## SrAuZn2Sn (I4mm, no. 107)
DFT (PBEsol) results
atomic volume: 22 Å^3/atom

## WAl5 (R32)
EAM (force field) results
remark: doubtful: it relaxed to a cell whose proportions differ from the given one's by over 8%
atomic volume: 17 Å^3/atom